First-principles data

crystal; symmetry; method; density [g/cc]; energy relative to competing phases [meV per atom]; cohesive energy [eV atom⁻¹]
AgSi15C16; Cm; r²SCAN; 3.52; 197; 6.17
Hg2BeTe3; Cmc21; r²SCAN+rVV10; 7.36; 13; 2.40